Simulation summary

Ag4AuZn4 in I4/mmm, (301) surface by r²SCAN (remark: on (301), O next to Zn, H to Au) → r²SCAN barrier height ΔE‡ for dissociating adsorbed H2O 0.91 eV, r2SCAN H2O(g) dissociative chemisorption barrier 0.62 eV, ETS(H2O dissociation, r²SCAN) 0.62 eV
Mn-Al compound MnAl2 in No. 123, (001) surface plane by RPBE (remark: on (001), nearest to Al) → RPBE energy barrier for dissociative chemisorption of H2(g) 0.478 eV, DFT-RPBE transition state energy for dissociative chemisorption of H2 0.48 eV